First-principles data

intermetallic Ta2WSn (Ama2) by HSEsol → theoretical band-gap energy 0.00 eV